1. low-density a-InGaZnO4 (ρ = 5.24 g/cm³), O atom (neighbours Ga at 1.82 Å (which has 4 O), In at 2.15 Å (6 O), In at 2.18 Å (5 O)), no defects, quench #4, broadening = 1 eV, energy calibrated to expt. ZnO peak: LAK with a full core hole on r²SCAN geometries (remark: not checked against measurements; a learned potential made the glass) O K-edge XANES peak height (absolute cross section, peak 1 of 3) 1.12 Mb, absolute height of the 2nd of 3 peaks in the oxygen K-edge absorption spectrum 0.73 Mb, O K-edge absorption cross section at the 3rd of 3 peaks 0.52 Mb
2. Ga2O3 (amorphous), O atom (neighbours Ga at 1.84 Å (which has 4 O), Ga at 1.96 Å (5 O), Ga at 2.04 Å (4 O); 2.48 Å from the defect) at an O vacancy (charge 0; the missing O was bonded to 3 Ga; nearest metals Ga at 1.4 Å, Ga at 1.6 Å, Ga at 2.1 Å, Ga at 3.0 Å and Ga at 3.4 Å), spectrum broadened by 1 eV, photon energies calibrated using the experimental ZnO peak: r²SCAN with a full core hole (remark: not checked against measurements; a learned potential made the glass) O K-edge XANES peak height (absolute cross section, peak 1 of 3) 1.19 Mb, absolute height of the 2nd of 3 peaks in the oxygen K-edge absorption spectrum 0.90 Mb, O K-edge absorption cross section at the 3rd of 3 peaks 0.47 Mb